## ZnPdGaO<sub>4</sub> in C2/m, monoclinic
DFT-r2SCAN results
net magnetization: 0.0 μB/atom

## FeNi<sub>3</sub> in P-6m2, hexagonal
DFT-r2SCAN results
net magnetization: 1.2 μB/atom
experiment: Fe0.25Ni0.75 (Pm-3m): saturation moment per atom 1.22 μB (single crystal, 300 K, atomically ordered, volume magnetization)

## LaScNi<sub>10</sub> in Pmmm, orthorhombic
DFT-r2SCAN results
net magnetization: 0.3 μB/atom

## Cu<sub>4</sub>HgF<sub>12</sub> in Immm, orthorhombic
DFT-r2SCAN results
net magnetization: 0.0 μB/atom

## Rb<sub>2</sub>MgV<sub>3</sub>F<sub>12</sub> in C2/m, monoclinic
r2SCAN+U results
net magnetization: 0.4 μB/atom

## Ca2VH6 in Fm-3m
DFT-r2SCAN results
net magnetization: 0.0 μB/atom

## TiNi<sub>2</sub>P<sub>2</sub> in P-3m1, trigonal
DFT-r2SCAN results
net magnetization: 0.0 μB/atom

## Yb<sub>2</sub>Cu(SO<sub>4</sub>)<sub>2</sub>(TeO<sub>3</sub>)<sub>2</sub> in P-1, triclinic
r2SCAN+U results
net magnetization: 0.0 μB/atom